First-principles data

r2SCAN molecular dynamics predicts that the recoil ejection of P from the surface of uncovered InP(110) substrate (kick 25° from the outward normal at a random open azimuth to the P atom with 3 P-In bonds to the surface, 0.01 Å below the highest atom, 1.47 nm² cell at 0 K, single trajectory after a 7.278 eV recoil) has a magnetic moment within the P's atomic spheres (at 9.49 fs) of 0.00 μB, a magnetic moment within the P's atomic spheres (at 18.42 fs) of 0.00 μB, a magnetic moment within the P's atomic spheres (at 28.58 fs) of 0.20 μB, a magnetic moment within the P's atomic spheres (at 42.19 fs) of 0.80 μB, a magnetic moment within the P's atomic spheres (at 57.36 fs) of 0.90 μB and a magnetic moment within the P's atomic spheres (at 79.19 fs) of 1.04 μB.